[hybrid DFT (HSE06)] Sr3ScMoO6 in R-3c: calculated min. direct gap = 2.46 eV
[DFT (r2SCAN)] Ba4CuO4 in R-3m: formation energy from the elements = -2.2 eV atom⁻¹